La12Ru6Sn (Im-3); DFT (r2SCAN); energy of formation -0.3 eV per atom
CaRh2PdGa4 (R-3m); DFT (r2SCAN); energy of formation -0.6 eV per atom
ZrGa2Al6 (C2/m); DFT (r2SCAN); energy of formation -0.1 eV per atom
NaCeVO5 (C2/c); DFT (r2SCAN); energy of formation -2.9 eV per atom